Simulation summary

PBEsol (partly with r2SCAN force constants) + T-matrix and Boltzmann transport predicts that Mg on Al's site in zinc-blende AlAs (F-43m) (charge -1, no free-carrier scattering, 1e20 defects/cm³) (remark: the same calculation in r2SCAN missed its lab check on dopants that give free carriers; the defect's scattering is probably a little low) has a ⟨τ_ph-def⁻¹⟩ at 0.5 THz (IFC perturbation only) of 0.014 ns⁻¹, a ⟨τ_ph-def⁻¹⟩ at 1 THz (IFC perturbation only) of 0.25 ns⁻¹, a ⟨τ_ph-def⁻¹⟩ at 1.5 THz (IFC perturbation only) of 2.5 ns⁻¹, a ⟨τ_ph-def⁻¹⟩ at 2 THz (IFC perturbation only) of 48 ns⁻¹, a ⟨τ_ph-def⁻¹⟩ at 3 THz (IFC perturbation only) of 40 ns⁻¹ and a ⟨τ_ph-def⁻¹⟩ at 4 THz (IFC perturbation only) of 32 ns⁻¹.
r2SCAN-D4//ωB97X-D3(BJ) predicts that the gas-phase dissociation ZrCl3(OSiMe3) → ZrCl2(OSiMe3) + Cl (remark: not checked against measurements) has an energy required to break the bond at T = 0 K of 5.06 eV.
HSE06 hybrid DFT predicts that a Ta_i center in elemental silicon (net magnetization 2 μB (q = +1), 1 μB (q = 0)) (remark: the spin is unsure; such values missed their lab check) has a relaxation energy in charge state +1, from the equilibrium geometry of charge state 0 of 0.08 eV, a Huang–Rhys factor on the q = +1 potential energy surface, starting from the q = 0 structure of 3.5, an effective phonon energy ħΩ in charge state +1, along the +1/0 configuration coordinate of 24 meV, a relaxation energy in charge state 0, from the equilibrium geometry of charge state +1 of 0.08 eV, a Huang–Rhys factor on the q = 0 potential energy surface, starting from the q = +1 structure of 3.4 and an effective phonon energy ħΩ in charge state 0, along the +1/0 configuration coordinate of 24 meV.
r2SCAN+rVV10 predicts that a freestanding (111)-oriented film of cubic HfO2 (P-43m, 3 cation layers thick) (bare surfaces, constrained to its original symmetry) (remark: not checked against measurements; keeps its phase only while its symmetry is held) has an average nearest-neighbour bond length in cation plane 1 starting from the higher-vacuum-level face of 2.171 Å, an average nearest-neighbour bond length in cation plane 2 starting from the higher-vacuum-level face of 2.163 Å and an average nearest-neighbour bond length in cation plane 3 starting from the higher-vacuum-level face of 2.172 Å.
r2SCAN+rVV10 gives RuO4 adsorbate on a dried a-SiO2 slab with strained, exposed Si and 1.4 free OH groups/nm² (coverage 0.69 × 10¹⁴ cm⁻², molecular state) (remark: one small patch, and a learned potential made the glass; the surface is metastable, as it has a lower form) an adsorbate net charge from Bader analysis of -0.17 e and an adsorption-induced vacuum level shift of -0.37 eV.
r2SCAN+rVV10 gives a top Ni atom (originally bonded to 5 Cl) carrying 1 CF3COO (the surface has 1 Cl fewer) on NiCl2 (10-14) (1.44 nm² slab cell) a Bader net atomic charge (NAC) of Ni of 1.18 e, a combined Bader charge of the ligands of -0.70 e, an outward displacement of the Ni atom of 0.09 Å, a shortest bond distance from the Ni atom to the surface of 2.33 Å and a number of surface bonds retained by the Ni atom of 4.
r2SCAN+rVV10//rev-vdW-DF2 gives δ-Ni2Si(100) (axes b < a < c), Ni-terminated: cyclo[CH(SiI2)CHCHCHCH]* → cyclo[CH(SiI)CHCHCHCH]* + I* (remark: the same calculation in rev-vdW-DF2 missed its lab check) an intrinsic activation energy of the surface step, from the adsorbed reactant of 0.06 eV.
DD-r2SCAN gives an Ir_i center in gallium mononitride (net magnetization 1 μB (q = 0), 0 μB (q = -1)) (remark: such values missed their lab check) an E_em for electron capture at q = 0 (vertical, if radiative) of 0.21 eV, a vertical defect-to-conduction-band transition energy, initial charge -1 of 1.47 eV, a vertical emission energy for radiative capture of a hole by the defect in charge state -1 of 2.22 eV and a vertical photoionization energy for hole emission from charge state 0 of 3.48 eV.